DFT results

## inverse spinel Mg2SnO4 in Imma
Boltzmann equation in the hybrid HSE06 results
relative weight of the Wigner coherence term in κ_lat at 300 K (BTE with the HSE06 hybrid functional): 1.67 %
maximum-to-minimum directional phonon thermal conductivity ratio at 300 K from HSE06: 1.43
κ_L along the lowest-κ_L direction (HSE06, 300 K): 19.72 W/m-K
HSE06 average phonon linewidth-to-frequency ratio at 300 K: 0.9 %
direction-averaged lattice thermal conductivity κ_lat at 300 K from the HSE06 phonon BTE: 22.80 W/m-K

## In2VO5 in Pna2_1
Boltzmann equation in the hybrid HSE06 results
relative weight of the Wigner coherence term in κ_lat at 300 K (BTE with the HSE06 hybrid functional): 15.60 %
average phonon broadening relative to mode frequency at 300 K from the BTE with the HSE06 hybrid functional: 3.37 %

## defect chalcopyrite ZnGa2Te4
Boltzmann equation in the hybrid HSE06 results
relative weight of the Wigner coherence term in κ_lat at 300 K (BTE with the HSE06 hybrid functional): 0.76 %
ratio of largest to smallest principal lattice thermal conductivity at 300 K from the phonon Boltzmann equation at the HSE06 level: 1.23
κ_L along the lowest-κ direction at 300 K (HSE06, BTE): 4.89 W/m-K
average phonon broadening relative to mode frequency at 300 K from the BTE with the HSE06 hybrid functional: 0.83 %
average lattice thermal conductivity at 300 K (HSE06): 5.3 W/m-K

## SrGe2O5 in Pbam
Boltzmann equation in the hybrid HSE06 results
relative weight of the Wigner coherence term in κ_lat at 300 K (BTE with the HSE06 hybrid functional): 5.78 %
ratio of largest to smallest principal lattice thermal conductivity at 300 K from the phonon Boltzmann equation at the HSE06 level: 1.54
κ_L along the lowest-κ direction at 300 K (HSE06, BTE): 7.56 W/m-K
average phonon broadening relative to mode frequency at 300 K from the BTE with the HSE06 hybrid functional: 1.46 %
average lattice thermal conductivity at 300 K (HSE06): 9.25 W/m-K

## Sc2SiS in Cmcm
Boltzmann equation in the hybrid HSE06 results
relative weight of the Wigner coherence term in κ_lat at 300 K (BTE with the HSE06 hybrid functional): 1.04 %
average phonon broadening relative to mode frequency at 300 K from the BTE with the HSE06 hybrid functional: 0.60 %

## AgAl3As2Se2 in P-4m2
Boltzmann equation in the hybrid HSE06 results
relative weight of the Wigner coherence term in κ_lat at 300 K (BTE with the HSE06 hybrid functional): 3.47 %
ratio of largest to smallest principal lattice thermal conductivity at 300 K from the phonon Boltzmann equation at the HSE06 level: 3.03
κ_L along the lowest-κ direction at 300 K (HSE06, BTE): 1.36 W/m-K
average phonon broadening relative to mode frequency at 300 K from the BTE with the HSE06 hybrid functional: 2.24 %
direction-averaged lattice thermal conductivity κ_lat at 300 K from the HSE06 phonon BTE: 3.21 W/m-K
κ_l,avg (HSE06, T = 300 K, grain size 20 nm): 1.62 W/m-K

## PtSO4 in C2/c
Boltzmann equation in the hybrid HSE06 results
relative weight of the Wigner coherence term in κ_lat at 300 K (BTE with the HSE06 hybrid functional): 1.43 %
ratio of largest to smallest principal lattice thermal conductivity at 300 K from the phonon Boltzmann equation at the HSE06 level: 1.47
κ_L along the lowest-κ direction at 300 K (HSE06, BTE): 9.83 W/m-K
HSE06 average phonon linewidth-to-frequency ratio at 300 K: 1.8 %
average lattice thermal conductivity at 300 K (HSE06): 11.85 W/m-K

## Sc4In2O9 in P-3c1
Boltzmann equation in the hybrid HSE06 results
relative weight of the Wigner coherence term in κ_lat at 300 K (BTE with the HSE06 hybrid functional): 6.00 %
ratio of largest to smallest principal lattice thermal conductivity at 300 K from the phonon Boltzmann equation at the HSE06 level: 1.07
κ_L along the lowest-κ direction at 300 K (HSE06, BTE): 9.04 W/m-K
average phonon broadening relative to mode frequency at 300 K from the BTE with the HSE06 hybrid functional: 1.70 %
average lattice thermal conductivity at 300 K (HSE06): 9.3 W/m-K

## Cd4ZnTe5 in R3m
Boltzmann equation in the hybrid HSE06 results
relative weight of the Wigner coherence term in κ_lat at 300 K (BTE with the HSE06 hybrid functional): 2.21 %
ratio of largest to smallest principal lattice thermal conductivity at 300 K from the phonon Boltzmann equation at the HSE06 level: 1.04
κ_L along the lowest-κ direction at 300 K (HSE06, BTE): 4.48 W/m-K
average phonon broadening relative to mode frequency at 300 K from the BTE with the HSE06 hybrid functional: 2.16 %
direction-averaged lattice thermal conductivity κ_lat at 300 K from the HSE06 phonon BTE: 4.60 W/m-K
κ_l,avg (HSE06, T = 300 K, grain size 20 nm): 1.19 W/m-K

## Hf2(CN2)N2 in P-3m1
Boltzmann equation in the hybrid HSE06 results
relative weight of the Wigner coherence term in κ_lat at 300 K (BTE with the HSE06 hybrid functional): 9.00 %
ratio of largest to smallest principal lattice thermal conductivity at 300 K from the phonon Boltzmann equation at the HSE06 level: 1.06
κ_L along the lowest-κ direction at 300 K (HSE06, BTE): 3.25 W/m-K
average phonon broadening relative to mode frequency at 300 K from the BTE with the HSE06 hybrid functional: 4.30 %
average lattice thermal conductivity at 300 K (HSE06): 3.4 W/m-K

## BeGeAs2 in I-42d
Boltzmann equation in the hybrid HSE06 results
relative weight of the Wigner coherence term in κ_lat at 300 K (BTE with the HSE06 hybrid functional): 0.29 %
ratio of largest to smallest principal lattice thermal conductivity at 300 K from the phonon Boltzmann equation at the HSE06 level: 1.02
κ_L along the lowest-κ direction at 300 K (HSE06, BTE): 49.99 W/m-K
average phonon broadening relative to mode frequency at 300 K from the BTE with the HSE06 hybrid functional: 0.23 %
average lattice thermal conductivity at 300 K (HSE06): 50.65 W/m-K

## IrSbTe in P2_13
Boltzmann equation in the hybrid HSE06 results
relative weight of the Wigner coherence term in κ_lat at 300 K (BTE with the HSE06 hybrid functional): 0.32 %
ratio of largest to smallest principal lattice thermal conductivity at 300 K from the phonon Boltzmann equation at the HSE06 level: 1.00
κ_L along the lowest-κ direction at 300 K (HSE06, BTE): 22.44 W/m-K
average phonon broadening relative to mode frequency at 300 K from the BTE with the HSE06 hybrid functional: 0.15 %
average lattice thermal conductivity at 300 K (HSE06): 22.44 W/m-K

## Mg3HgO4 in Pmn2_1
Boltzmann equation in the hybrid HSE06 results
relative weight of the Wigner coherence term in κ_lat at 300 K (BTE with the HSE06 hybrid functional): 2.78 %
ratio of largest to smallest principal lattice thermal conductivity at 300 K from the phonon Boltzmann equation at the HSE06 level: 1.39
κ_L along the lowest-κ direction at 300 K (HSE06, BTE): 10.20 W/m-K
average phonon broadening relative to mode frequency at 300 K from the BTE with the HSE06 hybrid functional: 1.12 %
average lattice thermal conductivity at 300 K (HSE06): 11.9 W/m-K

## rosiaite-type MnSb2O6
Boltzmann equation in the hybrid HSE06 results
relative weight of the Wigner coherence term in κ_lat at 300 K (BTE with the HSE06 hybrid functional): 2.00 %
HSE06 average phonon linewidth-to-frequency ratio at 300 K: 1.4 %

## Ruddlesden-Popper Ba2SnO4 in I4/mmm
Boltzmann equation in the hybrid HSE06 results
relative weight of the Wigner coherence term in κ_lat at 300 K (BTE with the HSE06 hybrid functional): 4.23 %
maximum-to-minimum directional phonon thermal conductivity ratio at 300 K from HSE06: 1.36
κ_L along the lowest-κ_L direction (HSE06, 300 K): 4.22 W/m-K
HSE06 average phonon linewidth-to-frequency ratio at 300 K: 2.6 %
direction-averaged lattice thermal conductivity κ_lat at 300 K from the HSE06 phonon BTE: 5.24 W/m-K

## Cu2ZnGeTe2S2 in C2
Boltzmann equation in the hybrid HSE06 results
relative weight of the Wigner coherence term in κ_lat at 300 K (BTE with the HSE06 hybrid functional): 1.60 %
ratio of largest to smallest principal lattice thermal conductivity at 300 K from the phonon Boltzmann equation at the HSE06 level: 1.10
κ_L along the lowest-κ direction at 300 K (HSE06, BTE): 5.04 W/m-K
average phonon broadening relative to mode frequency at 300 K from the BTE with the HSE06 hybrid functional: 2.39 %
average lattice thermal conductivity at 300 K (HSE06): 5.35 W/m-K